DFT results

When CaPdRhGe2 [I-4m2] is calculated with DFT (PBEsol), the density of states within about 0.4 eV of the Fermi level is 0.525 states/eV per atom.
We ran DFT (PBEsol) on Br substituting for Te in La3Te4 [I-43d] (1 in 16) and found that its density of states within about 0.4 eV of the Fermi level is 0.748 states/eV per atom.
When Ba3PbSn2O9 [#164] is calculated with DFT (PBEsol), the density of states within about 0.4 eV of the Fermi level is 0.292 states/eV per atom.
We ran SOGGA on Fe2O3 [#167] and found that its density of states within about 0.4 eV of the Fermi level is 0.828 states/eV per atom, its spin polarisation near the Fermi level is -79.08 % and its largest spin moment on one atom is 0.946 μB. As measured, it has an ordered moment of 5 μB (α, corundum, for Fe, approximate, neutron diffraction).
When Hf substituting for Zr in ZrNb3C3 [R3m] (1 in 4) is calculated with r2SCAN+SOC, the density of states within about 0.4 eV of the Fermi level is 0.518 states/eV per atom.
When a neutral Lu-site vacancy in Cs2Lu2Bi2S [#139] (35-atom host supercell) is calculated with DFT (PBEsol), the density of states within about 0.4 eV of the Fermi level is 0.311 states/eV per atom.
We ran r2SCAN meta-GGA on La on the Ba site in Ba2ScPd4Sb3 [#21] (1 out of 6) and found that its density of states within about 0.4 eV of the Fermi level is 0.533 states/eV per atom.
We ran DFT (PBEsol) on neutral interstitial N in Y3Sc5N8 [#8] (32-atom host supercell) and found that its density of states within about 0.4 eV of the Fermi level is 0.109 states/eV per atom.